- (010) Mg2CdZnO4 surface [#8], 8.3 Å thick film: r2SCAN+rVV10 (remark: doubtful: it includes the strain energy of another functional's geometry) surface energy 1.3 J m⁻²
- SnSi5C6 [P-4m2], neutral C vacancy (site 2 of 3), 48-atom cell, from the pure elements: MS0 (remark: doubtful: it includes the strain energy of another functional's geometry) formation energy 4.8 eV